Relaxed structures from a DFT study of In on Ga's site at the threading edge (a-type) dislocation in GaN (P63mc)

They can include metastable forms and reference structures, such as a clean host or a free molecule. Learned potentials proposed many of the starting structures, and made any amorphous part.

The defect in the dipole's cell (Ga339InN340), relaxed in r2SCAN:
680
Lattice="27.1075 0 -0.0001 1.6682 27.6389 -0.0003 0 0 10.3674" pbc="T T T"
Ga 19.481 0.204 -0.001
Ga 22.847 0.246 0.001
Ga 16.112 0.297 0.002
Ga 26.241 0.384 0
Ga 12.714 0.485 0.001
Ga 2.541 0.556 0
Ga 5.942 0.696 0
Ga 9.312 0.67 0
Ga 7.633 3.458 -0.001
Ga 13.746 17.232 -0.001
Ga 4.52 17.374 -0.001
Ga 7.612 17.426 -0.001
Ga 10.701 17.377 0
Ga 18.424 19.726 0.002
Ga 23.887 19.705 0.002
Ga 26.884 19.936 -0.001
Ga 15.427 19.959 0.001
Ga 2.88 20.086 0
Ga 12.334 20.103 0.001
Ga 6.031 20.169 0
Ga 9.192 20.175 0
Ga 24.76 22.531 0.004
Ga 17.528 22.564 0.005
Ga 28.127 22.723 -0.001
Ga 14.177 22.766 0
Ga 7.614 22.909 -0.001
Ga 10.887 22.88 -0.001
Ga 22.85 25.14 0.005
Ga 19.433 25.162 0.006
Ga 16.005 25.35 0.003
Ga 26.283 25.288 0.002
Ga 2.578 25.461 0
Ga 12.619 25.535 0
Ga 5.946 25.591 -0.001
Ga 9.28 25.62 0
Ga 21.161 19.111 0.123
N 18.024 8.426 1.946
N 21.159 8.38 1.946
N 24.298 8.431 1.945
N 14.928 8.562 1.946
N 27.404 8.574 1.944
N 3.318 8.799 1.935
N 11.911 8.778 1.938
N 6.134 9.197 1.886
N 9.094 9.176 1.89
N 19.625 11.172 1.937
N 22.694 11.171 1.937
N 16.584 11.304 1.939
N 25.74 11.303 1.938
N 1.626 11.536 1.937
N 13.596 11.528 1.939
N 4.56 11.831 1.921
N 10.665 11.818 1.923
N 7.617 11.943 1.917
N 21.158 13.915 1.925
N 18.142 14.027 1.93
N 24.179 14.017 1.928
N 15.173 14.284 1.938
N 27.15 14.279 1.936
N 3.021 14.524 1.934
N 12.2 14.522 1.935
N 6.071 14.66 1.932
N 9.157 14.659 1.932
N 19.671 16.707 1.912
N 22.646 16.692 1.91
N 16.748 17.033 1.936
N 25.57 17.015 1.934
N 1.457 17.243 1.939
N 13.757 17.253 1.94
N 4.514 17.385 1.94
N 7.613 17.434 1.94
N 10.708 17.39 1.941
N 21.164 19.456 1.9
N 18.415 19.775 1.936
N 23.9 19.752 1.934
N 26.896 19.948 1.938
N 15.417 19.974 1.941
N 2.885 20.087 1.944
N 12.33 20.107 1.946
N 6.032 20.167 1.946
N 9.191 20.174 1.947
N 19.482 0.173 1.967
N 22.84 0.208 1.967
N 16.12 0.261 1.97
N 26.238 0.348 1.964
N 2.538 0.521 1.964
N 12.719 0.453 1.968
N 9.314 0.647 1.971
N 5.941 0.672 1.97
N 17.839 2.92 1.962
N 21.155 2.892 1.961
N 14.496 3.036 1.965
N 24.486 2.951 1.961
N 0.752 3.087 1.962
N 11.094 3.236 1.969
N 4.17 3.274 1.967
N 7.634 3.447 1.982
N 19.528 5.626 1.956
N 22.788 5.633 1.955
N 16.263 5.698 1.958
N 26.07 5.718 1.957
N 12.96 5.85 1.963
N 2.288 5.879 1.961
N 9.557 6.123 1.974
N 5.704 6.152 1.972
N 17.556 22.54 1.973
N 24.733 22.504 1.971
N 14.18 22.748 1.96
N 28.125 22.7 1.958
N 4.332 22.834 1.956
N 7.613 22.894 1.956
N 10.886 22.865 1.958
N 19.44 25.111 1.98
N 22.845 25.086 1.979
N 16.009 25.317 1.968
N 26.282 25.252 1.965
N 2.577 25.428 1.961
N 12.621 25.51 1.965
N 5.944 25.565 1.962
N 9.28 25.598 1.964
N 21.137 22.298 2.141
Ga 19.49 2.024 2.592
Ga 16.146 2.111 2.593
Ga 22.83 2.055 2.592
Ga 26.2 2.185 2.592
Ga 12.758 2.299 2.595
Ga 2.497 2.361 2.594
Ga 5.927 2.532 2.598
Ga 9.334 2.508 2.598
Ga 21.158 4.733 2.591
Ga 17.878 4.762 2.591
Ga 24.447 4.79 2.59
Ga 0.663 4.921 2.59
Ga 14.577 4.878 2.591
Ga 4.057 5.112 2.595
Ga 11.202 5.077 2.596
Ga 7.643 5.314 2.634
Ga 16.429 7.536 2.593
Ga 19.577 7.465 2.591
Ga 22.743 7.471 2.591
Ga 25.9 7.554 2.591
Ga 1.902 7.7 2.592
Ga 13.33 7.677 2.594
Ga 4.911 7.912 2.591
Ga 10.318 7.89 2.594
Ga 21.159 10.212 2.59
Ga 18.067 10.259 2.591
Ga 24.254 10.264 2.59
Ga 15.019 10.402 2.591
Ga 27.31 10.411 2.59
Ga 3.197 10.638 2.586
Ga 12.028 10.622 2.588
Ga 6.113 10.985 2.586
Ga 9.113 10.97 2.587
Ga 19.622 12.993 2.587
Ga 22.695 12.991 2.587
Ga 16.586 13.136 2.588
Ga 25.737 13.133 2.587
Ga 1.609 13.378 2.586
Ga 13.611 13.373 2.587
Ga 4.58 13.641 2.588
Ga 10.643 13.632 2.589
Ga 7.614 13.742 2.588
Ga 21.155 15.718 2.58
Ga 18.123 15.846 2.583
Ga 24.195 15.833 2.582
Ga 15.182 16.129 2.587
Ga 27.14 16.121 2.586
Ga 3.024 16.351 2.589
Ga 12.195 16.351 2.59
Ga 6.075 16.479 2.59
Ga 9.15 16.478 2.59
Ga 19.703 18.517 2.567
Ga 22.613 18.496 2.565
Ga 16.845 18.88 2.588
Ga 25.469 18.858 2.586
Ga 1.377 19.077 2.589
Ga 13.834 19.09 2.59
Ga 4.478 19.214 2.589
Ga 10.743 19.22 2.59
Ga 7.613 19.262 2.59
Ga 19.202 21.495 2.609
Ga 23.084 21.464 2.611
Ga 26.503 21.749 2.58
Ga 15.794 21.781 2.582
Ga 2.714 21.911 2.585
Ga 12.497 21.934 2.587
Ga 5.987 21.997 2.588
Ga 9.24 22.005 2.588
Ga 21.138 24.187 2.62
Ga 24.608 24.337 2.587
Ga 17.673 24.377 2.588
Ga 28.026 24.527 2.588
Ga 14.27 24.583 2.589
Ga 4.289 24.668 2.589
Ga 7.617 24.731 2.59
Ga 10.93 24.703 2.59
Ga 19.455 26.976 2.592
Ga 22.832 26.95 2.592
Ga 26.237 27.09 2.592
Ga 16.05 27.162 2.592
Ga 2.538 27.263 2.592
Ga 5.934 27.409 2.592
Ga 9.29 27.447 2.593
Ga 12.649 27.357 2.593
Ga 7.608 8.457 2.717
N 21.159 4.749 4.548
N 17.881 4.777 4.549
N 24.445 4.809 4.547
N 0.657 4.944 4.549
N 16.437 7.532 4.537
N 19.579 7.466 4.538
N 22.741 7.474 4.538
N 25.892 7.553 4.535
N 1.882 7.69 4.53
N 13.348 7.664 4.533
N 4.874 7.886 4.52
N 10.352 7.862 4.523
N 7.606 8.161 4.509
N 18.062 10.248 4.532
N 21.159 10.205 4.532
N 24.259 10.254 4.531
N 15.011 10.383 4.532
N 27.317 10.394 4.53
N 3.205 10.619 4.526
N 12.019 10.6 4.529
N 6.128 10.943 4.503
N 9.097 10.926 4.506
N 19.614 12.978 4.523
N 22.701 12.977 4.523
N 16.57 13.114 4.527
N 25.753 13.112 4.525
N 13.595 13.35 4.53
N 1.625 13.356 4.528
N 4.595 13.618 4.521
N 10.627 13.607 4.523
N 7.613 13.721 4.518
N 21.154 15.694 4.508
N 18.104 15.818 4.514
N 24.213 15.806 4.513
N 15.171 16.105 4.53
N 27.151 16.098 4.528
N 3.035 16.333 4.53
N 12.184 16.331 4.531
N 6.079 16.465 4.529
N 9.145 16.464 4.53
N 22.637 18.443 4.477
N 19.677 18.463 4.48
N 25.464 18.834 4.525
N 16.85 18.855 4.528
N 1.375 19.063 4.536
N 13.836 19.074 4.538
N 4.478 19.207 4.537
N 10.744 19.211 4.538
N 7.613 19.257 4.538
N 2.71 21.922 4.548
N 12.501 21.941 4.55
N 5.987 22.007 4.547
N 9.242 22.014 4.548
N 19.491 2.046 4.556
N 16.144 2.137 4.557
N 22.831 2.081 4.554
N 26.201 2.217 4.553
N 12.755 2.329 4.56
N 2.497 2.394 4.558
N 9.33 2.531 4.568
N 5.928 2.556 4.568
N 14.582 4.896 4.552
N 4.051 5.138 4.559
N 11.205 5.102 4.561
N 7.639 5.325 4.593
N 19.188 21.516 4.59
N 23.098 21.486 4.589
N 15.796 21.789 4.554
N 26.5 21.76 4.552
N 21.136 24.21 4.603
N 17.668 24.409 4.559
N 24.611 24.371 4.557
N 14.268 24.608 4.556
N 28.027 24.557 4.553
N 4.291 24.693 4.552
N 10.929 24.722 4.554
N 7.618 24.751 4.553
N 19.452 27.003 4.562
N 22.834 26.976 4.562
N 26.24 27.125 4.556
N 16.045 27.194 4.56
N 2.54 27.297 4.555
N 5.937 27.437 4.558
N 12.645 27.384 4.56
N 9.289 27.47 4.559
Ga 19.481 0.197 5.186
Ga 22.843 0.237 5.183
Ga 16.116 0.291 5.184
Ga 26.24 0.383 5.184
Ga 12.715 0.484 5.185
Ga 2.541 0.556 5.184
Ga 5.941 0.696 5.184
Ga 9.313 0.669 5.184
Ga 17.839 2.94 5.182
Ga 21.156 2.912 5.182
Ga 24.487 2.977 5.181
Ga 0.752 3.118 5.181
Ga 14.495 3.062 5.181
Ga 4.17 3.308 5.181
Ga 11.092 3.268 5.182
Ga 7.633 3.458 5.183
Ga 19.53 5.635 5.18
Ga 22.787 5.644 5.179
Ga 16.268 5.706 5.178
Ga 26.066 5.73 5.177
Ga 2.281 5.891 5.172
Ga 12.967 5.859 5.174
Ga 9.555 6.146 5.17
Ga 5.707 6.181 5.169
Ga 18.025 8.418 5.181
Ga 21.159 8.376 5.181
Ga 24.297 8.425 5.18
Ga 14.932 8.547 5.182
Ga 27.4 8.56 5.18
Ga 3.309 8.778 5.179
Ga 11.919 8.755 5.181
Ga 6.164 9.14 5.157
Ga 9.061 9.118 5.16
Ga 19.621 11.159 5.181
Ga 22.698 11.158 5.181
Ga 16.574 11.285 5.181
Ga 25.75 11.285 5.18
Ga 1.637 11.514 5.178
Ga 13.584 11.504 5.179
Ga 4.58 11.802 5.174
Ga 10.645 11.788 5.175
Ga 7.616 11.918 5.173
Ga 21.158 13.895 5.179
Ga 18.126 14.004 5.18
Ga 24.193 13.995 5.179
Ga 15.156 14.26 5.178
Ga 27.167 14.256 5.177
Ga 3.038 14.503 5.179
Ga 12.182 14.499 5.18
Ga 6.078 14.645 5.179
Ga 9.149 14.643 5.18
Ga 19.657 16.667 5.176
Ga 22.659 16.652 5.175
Ga 16.737 17.011 5.178
Ga 25.58 16.995 5.177
Ga 1.466 17.225 5.182
Ga 13.749 17.233 5.183
Ga 4.519 17.374 5.183
Ga 7.613 17.426 5.183
Ga 10.702 17.378 5.184
Ga 18.442 19.741 5.181
Ga 23.872 19.719 5.178
Ga 26.878 19.938 5.183
Ga 15.434 19.961 5.185
Ga 2.877 20.086 5.183
Ga 12.337 20.103 5.184
Ga 6.031 20.169 5.183
Ga 9.193 20.175 5.184
Ga 21.12 22.339 5.248
Ga 24.737 22.533 5.183
Ga 17.547 22.568 5.185
Ga 28.12 22.722 5.181
Ga 14.184 22.766 5.182
Ga 4.33 22.853 5.182
Ga 7.614 22.909 5.182
Ga 10.889 22.88 5.183
Ga 19.426 25.144 5.193
Ga 22.855 25.118 5.193
Ga 16.005 25.348 5.186
Ga 26.283 25.285 5.186
Ga 2.577 25.46 5.184
Ga 12.62 25.534 5.184
Ga 5.946 25.59 5.183
Ga 9.28 25.62 5.184
Ga 21.163 19.18 5.311
N 22.843 0.211 7.149
N 26.239 0.349 7.147
N 2.539 0.522 7.148
N 17.839 2.92 7.146
N 21.155 2.892 7.145
N 14.495 3.038 7.148
N 24.487 2.952 7.144
N 0.753 3.087 7.145
N 19.528 5.626 7.139
N 22.788 5.633 7.139
N 16.263 5.698 7.142
N 26.07 5.718 7.14
N 2.288 5.879 7.144
N 12.96 5.85 7.146
N 18.024 8.426 7.13
N 21.159 8.38 7.129
N 24.298 8.431 7.129
N 14.928 8.562 7.129
N 27.404 8.574 7.127
N 3.318 8.799 7.119
N 11.911 8.778 7.122
N 6.134 9.197 7.07
N 9.094 9.176 7.073
N 19.625 11.172 7.121
N 22.694 11.171 7.12
N 16.584 11.304 7.123
N 25.74 11.303 7.121
N 1.626 11.535 7.12
N 13.595 11.528 7.122
N 4.561 11.831 7.105
N 10.665 11.818 7.107
N 7.617 11.943 7.101
N 21.158 13.915 7.109
N 18.142 14.027 7.113
N 24.179 14.017 7.112
N 15.173 14.283 7.121
N 27.151 14.277 7.12
N 3.021 14.524 7.117
N 12.199 14.521 7.119
N 6.071 14.66 7.116
N 9.157 14.659 7.116
N 19.672 16.709 7.095
N 22.646 16.692 7.093
N 16.746 17.031 7.119
N 25.572 17.012 7.117
N 1.458 17.242 7.122
N 13.756 17.252 7.124
N 4.515 17.384 7.123
N 7.613 17.434 7.124
N 10.707 17.39 7.124
N 21.165 19.472 7.104
N 23.912 19.735 7.102
N 18.405 19.759 7.106
N 26.899 19.948 7.123
N 15.414 19.974 7.125
N 2.886 20.088 7.127
N 12.329 20.107 7.129
N 6.032 20.167 7.13
N 9.191 20.174 7.13
N 17.534 22.548 7.146
N 24.753 22.511 7.144
N 14.176 22.749 7.142
N 28.129 22.701 7.139
N 4.333 22.835 7.139
N 7.613 22.894 7.14
N 10.885 22.866 7.14
N 26.284 25.253 7.15
N 2.578 25.429 7.145
N 12.62 25.511 7.148
N 5.944 25.566 7.146
N 9.28 25.599 7.148
N 19.481 0.173 7.153
N 16.117 0.265 7.151
N 12.718 0.454 7.151
N 9.314 0.647 7.155
N 5.941 0.673 7.154
N 11.094 3.237 7.152
N 4.17 3.275 7.151
N 7.634 3.448 7.165
N 9.557 6.123 7.158
N 5.705 6.152 7.156
N 21.126 22.327 7.217
N 19.423 25.123 7.157
N 22.859 25.096 7.157
N 16.006 25.319 7.152
Ga 19.705 18.518 7.747
Ga 22.612 18.496 7.745
Ga 23.142 21.45 7.739
Ga 19.147 21.486 7.741
Ga 19.49 2.025 7.776
Ga 16.144 2.114 7.776
Ga 22.831 2.057 7.775
Ga 26.201 2.186 7.776
Ga 12.758 2.3 7.778
Ga 2.497 2.361 7.778
Ga 5.927 2.533 7.781
Ga 9.333 2.508 7.782
Ga 21.158 4.734 7.774
Ga 17.878 4.762 7.775
Ga 24.448 4.791 7.774
Ga 0.663 4.921 7.774
Ga 14.576 4.878 7.775
Ga 4.057 5.112 7.779
Ga 11.201 5.078 7.78
Ga 7.643 5.314 7.818
Ga 16.429 7.536 7.776
Ga 19.577 7.465 7.775
Ga 22.743 7.471 7.775
Ga 25.9 7.554 7.775
Ga 1.902 7.7 7.776
Ga 13.33 7.677 7.777
Ga 4.911 7.912 7.775
Ga 10.318 7.89 7.777
Ga 21.159 10.212 7.774
Ga 18.067 10.259 7.775
Ga 24.254 10.263 7.774
Ga 15.019 10.402 7.775
Ga 27.31 10.411 7.774
Ga 3.197 10.638 7.77
Ga 12.028 10.622 7.771
Ga 6.113 10.985 7.769
Ga 9.113 10.97 7.77
Ga 19.621 12.993 7.77
Ga 22.695 12.991 7.77
Ga 16.586 13.136 7.771
Ga 25.737 13.132 7.77
Ga 1.609 13.377 7.769
Ga 13.611 13.373 7.771
Ga 4.58 13.641 7.772
Ga 10.643 13.631 7.773
Ga 7.614 13.742 7.772
Ga 21.155 15.718 7.762
Ga 18.123 15.846 7.764
Ga 24.195 15.832 7.764
Ga 15.181 16.127 7.77
Ga 27.141 16.119 7.769
Ga 3.025 16.35 7.773
Ga 12.194 16.35 7.774
Ga 6.075 16.479 7.774
Ga 9.15 16.478 7.774
Ga 16.838 18.875 7.772
Ga 25.476 18.852 7.771
Ga 1.381 19.076 7.772
Ga 13.831 19.089 7.774
Ga 4.479 19.213 7.773
Ga 10.742 19.219 7.774
Ga 7.613 19.262 7.773
Ga 26.515 21.75 7.764
Ga 15.782 21.782 7.767
Ga 2.716 21.911 7.769
Ga 12.494 21.934 7.77
Ga 5.988 21.997 7.771
Ga 9.24 22.005 7.772
Ga 21.136 24.22 7.761
Ga 24.612 24.34 7.776
Ga 17.667 24.381 7.777
Ga 28.028 24.528 7.773
Ga 14.268 24.584 7.774
Ga 4.29 24.668 7.773
Ga 7.617 24.731 7.774
Ga 10.929 24.703 7.774
Ga 19.45 26.983 7.778
Ga 22.837 26.956 7.777
Ga 26.238 27.092 7.775
Ga 16.048 27.164 7.776
Ga 2.538 27.263 7.775
Ga 5.934 27.409 7.775
Ga 9.29 27.447 7.776
Ga 12.649 27.357 7.776
Ga 7.608 8.457 7.9
N 16.141 2.143 9.741
N 19.491 2.052 9.739
N 22.834 2.088 9.738
N 26.202 2.219 9.737
N 12.754 2.33 9.744
N 2.498 2.394 9.741
N 17.881 4.779 9.733
N 21.159 4.751 9.732
N 24.446 4.812 9.731
N 0.657 4.944 9.733
N 14.581 4.897 9.735
N 4.052 5.138 9.742
N 11.205 5.102 9.744
N 16.437 7.533 9.721
N 19.579 7.466 9.722
N 22.742 7.474 9.721
N 25.892 7.553 9.719
N 1.882 7.69 9.714
N 13.348 7.665 9.717
N 4.874 7.886 9.704
N 10.351 7.862 9.707
N 7.606 8.161 9.693
N 18.062 10.247 9.716
N 21.159 10.204 9.715
N 24.259 10.253 9.715
N 15.01 10.382 9.716
N 27.318 10.393 9.714
N 3.206 10.618 9.71
N 12.018 10.6 9.712
N 6.128 10.943 9.687
N 9.097 10.926 9.689
N 19.613 12.976 9.707
N 22.702 12.976 9.706
N 16.567 13.111 9.71
N 25.755 13.11 9.708
N 13.593 13.348 9.714
N 1.627 13.354 9.712
N 4.596 13.618 9.705
N 10.627 13.607 9.706
N 7.613 13.721 9.701
N 21.154 15.691 9.692
N 18.097 15.811 9.697
N 24.219 15.8 9.695
N 15.166 16.101 9.713
N 27.155 16.094 9.711
N 3.037 16.332 9.713
N 12.182 16.33 9.715
N 6.08 16.465 9.713
N 9.145 16.464 9.713
N 19.659 18.448 9.66
N 22.653 18.429 9.658
N 16.836 18.844 9.713
N 25.475 18.824 9.71
N 1.379 19.062 9.719
N 13.831 19.072 9.721
N 4.479 19.207 9.721
N 10.742 19.211 9.722
N 7.613 19.257 9.722
N 23.206 21.448 9.709
N 19.076 21.475 9.711
N 15.78 21.789 9.739
N 26.515 21.761 9.736
N 2.715 21.922 9.732
N 12.496 21.942 9.733
N 5.987 22.007 9.731
N 9.241 22.014 9.731
N 21.138 24.319 9.725
N 17.669 24.41 9.748
N 24.61 24.373 9.746
N 14.267 24.609 9.74
N 28.028 24.558 9.737
N 4.291 24.693 9.736
N 10.929 24.723 9.738
N 7.618 24.751 9.736
N 19.444 27.022 9.748
N 22.843 26.997 9.746
N 26.241 27.128 9.74
N 16.044 27.196 9.743
N 2.541 27.298 9.739
N 5.937 27.438 9.742
N 12.644 27.385 9.743
N 9.289 27.471 9.743
N 9.33 2.532 9.752
N 5.928 2.557 9.751
N 7.639 5.325 9.777
Ga 6.164 9.14 10.341
Ga 9.061 9.118 10.343
In 21.142 22.236 10.343
Ga 17.838 2.942 10.366
Ga 21.156 2.914 10.365
Ga 24.489 2.979 10.365
Ga 0.753 3.118 10.364
Ga 14.493 3.064 10.366
Ga 4.17 3.309 10.364
Ga 11.092 3.268 10.365
Ga 19.53 5.636 10.363
Ga 22.788 5.644 10.363
Ga 16.267 5.707 10.362
Ga 26.066 5.731 10.36
Ga 2.282 5.891 10.355
Ga 12.966 5.859 10.357
Ga 9.554 6.147 10.354
Ga 5.707 6.181 10.353
Ga 18.025 8.418 10.365
Ga 21.159 8.376 10.364
Ga 24.297 8.424 10.364
Ga 14.931 8.547 10.366
Ga 27.401 8.56 10.364
Ga 3.31 8.777 10.362
Ga 11.918 8.755 10.364
Ga 19.62 11.157 10.365
Ga 22.698 11.157 10.365
Ga 16.573 11.283 10.365
Ga 25.751 11.284 10.364
Ga 1.637 11.513 10.361
Ga 13.584 11.504 10.363
Ga 4.58 11.802 10.358
Ga 10.645 11.788 10.359
Ga 7.616 11.918 10.357
Ga 21.158 13.891 10.363
Ga 18.124 13.998 10.364
Ga 24.196 13.99 10.363
Ga 15.154 14.257 10.362
Ga 27.169 14.254 10.361
Ga 3.039 14.502 10.363
Ga 12.181 14.498 10.364
Ga 6.078 14.645 10.363
Ga 9.149 14.643 10.363
Ga 22.666 16.638 10.36
Ga 19.65 16.651 10.361
Ga 16.731 17.005 10.363
Ga 25.586 16.989 10.362
Ga 1.468 17.224 10.365
Ga 4.332 22.853 10.366
